Simulation summary

Crystal & Space group & System & Method & Calculated direct gap E$_{g}$,dir [eV] \\
\hline
triclinic C$_{10}$H$_{14}$O$_{4}$Pt & P$\bar{1}$ & external pressure of 4 GPa & optB88-vdW & 2.202 \\
monoclinic SrBi$_{2}$O$_{4}$ & C2/m & external pressure of 1 GPa & HSE06+D3(BJ) & 3.751 \\
CH4N2O & Pnma & - & optB88-vdW & 5.282 \\
triclinic C$_{8}$H$_{5}$BrN$_{2}$O$_{6}$ & P$\bar{1}$ & - & HSE06+D3(BJ) & 3.668 \\